Crystal; System; Theory; Remark; Energy change on moving the solute from a substitutional site in bulk Si to the segregation site [eV]
B substituting for Si at the Σ5 (210)[001] symmetric tilt grain boundary in diamond-cubic Si; substituting on the most open Si site, charge 0, one solute atom per 0.99 nm²; r²SCAN; "not checked against measurements; a carrier is delocalized, so it depends on the cell's size"; 0.18